| Compound | Space group | Case | Method | Remark | Work function Φ [eV] |
|---|---|---|---|---|---|
| TiV2C2 | R-3m | (11-20) surface, 7.3 Å film | HSE03 | - | 3.52 |
| TiNiAg | I4mm | (110) surface plane, 11.2 Å slab | DFT-PBEsol | - | 4.56 |
| ScFeSi | P4/nmm | (100) surface, 5.8 Å film | DFT-HSE06 | - | 4.00 |
| CuGaAl | P4/nmm | (100) surface plane, 22.4 Å slab | DFT (LDA) | - | 4.72 |
| RuIr3 | P4/mmm | (110) surface, 7.6 Å film | DFT-PBEsol | - | 5.53 |
| Pd2InAl | P4/mmm | (110) surface, 8.6 Å film | DFT-r2SCAN | - | 4.65 |
| La₂NTe | P4/nmm | (001) surface plane, 9.3 Å slab | DFT-HSE06 | - | 1.48 |
| VNiGe | Pnma | (010) surface, 5.4 Å film | DFT-r2SCAN | - | 4.49 |
| Zr2TiGe2 | P4/mbm | (101) surface, 11.6 Å film | DFT-r2SCAN | - | 3.71 |
| WAl | P4/nmm | (001) surface plane, 11.6 Å slab | DFT-PBEsol | - | 3.71 |
| BaYPt2P2 | P-3m1 | (11-20) surface, 4.1 Å film | WC | - | 3.02 |
| NbRh | - | (001)-oriented film, thickness ≈ 11 Å, Zr substituted for the outermost Nb | HISS | - | 4.19 |
| MnFeCoNi | I4̄m2 | (100) surface plane, 5.2 Å slab | DFT-r2SCAN | - | 4.70 |
| Ni3In | P63/mmc | (0001) surface, 8.3 Å film | DFT-r2SCAN | - | 4.71 |
| V₃Mo | Fm3̄m | (110) surface plane, 6.4 Å slab | r2SCAN+SOC | - | 4.84 |
| Mo2IrNiGe2 | P-4m2 | (001) surface, 6.3 Å film | DFT-HSE06 | - | 4.25 |
| Cu4Al | P21/m | (001) surface, 12.7 Å film | DFT-r2SCAN | - | 4.50 |
| Pt₄S₂Se₃Te₃ | - | Bi atom occupying a Te lattice site (site 1 of 3) in a sheet, 1 of 6 replaced | rev-vdW-DF2 | doubtful | 4.49 |
| Nb₂Cu | - | (001)-oriented film, thickness ≈ 9 Å, Zr substituted for the outermost Nb | DFT-PBEsol | - | 3.92 |
| MgRuCoSi | F4̄3m | (110) surface plane, 10.3 Å slab | vdW-DF-cx | - | 4.09 |
| TaMoSe4 | - | neutral Mo-on-Ta antisite in a sheet, 36-atom cell | r2SCAN+SOC | - | 5.58 |
| Sr₂Ca₄La | P3m1 | (112̄0) surface plane, 3.9 Å slab | DFT-PBEsol | - | 2.72 |
| YRh₂Sn | I4/mmm | (100) surface plane, 8.9 Å slab | DFT-PBEsol | - | 3.67 |
| Ni4Au2Sn7 | C2/m | (100) surface, 13.2 Å film | r2SCAN+rVV10 | - | 4.61 |
| LaZrNi₂Ge₂ | P3̄m1 | (112̄0) surface plane, 8.3 Å slab | DFT-r2SCAN | - | 3.89 |
| Pd₈AuSn₂ | Immm | (010) surface plane, 10.8 Å slab | DFT-PBEsol | - | 4.94 |
| VOF | P4₁2₁2 | (001) surface plane, 7.6 Å slab | WC | - | 3.73 |
| Hf₅Rh₄Cu | P4/mmm | (110) surface plane, 6.9 Å slab | DFT-HSE06 | - | 4.09 |
| Sc₅Ru₄Rh | P4/mmm | (110) surface plane, 9.0 Å slab | DFT-HSE06 | - | 3.92 |
| Pb3S2Se | Immm | (100) surface, 10.5 Å film | DFT (LDA) | - | 4.63 |
| TiMnRuAl | F4̄3m | (110) surface plane, 8.4 Å slab | DFT-r2SCAN | doubtful | 4.63 |
| Cs₂NiPo₂ | Immm | (010) surface plane, 4.2 Å slab | r2SCAN+rVV10 | doubtful | 3.40 |